Calculated properties

crystal & system & functional & remark & result \\
\hline
the aqueous cleavage of the Si-N bond of SiF3-NHSiH3 (a cluster model of silicon nitride) by water & 2 further explicit waters, in pure water, associative path & r²SCAN-D4/SMD//B3LYP-D4 & this method missed its lab check; no saddle was found, so a constrained structure stands in for it & Gibbs energy of the fifth transition state relative to the separated reactants (Si-N breaks, 25 °C) -15.3 kJ/mol \\
Ti-O bond scission in TiF₃-OSi(OH)₃ (Ti silicate cluster model) by H₂O₂ in water without O-O bond cleavage & pathway with the entering group first bound to the metal, at 1 M etchant with 3 more explicit waters & LC-ωPBE-D3(BJ)/SMD//B3LYP-D4 & this method missed its lab check; includes the metal's uptake of water; the metal may hold too few waters; forms with a further bridge, which can be much lower, were left out & Gibbs energy of the fifth transition state relative to the separated reactants (Ti-O breaks, 25 °C) -0.4 kJ/mol; Gibbs energy of the product complex relative to the separated reactants (25 °C) -20.9 kJ/mol \\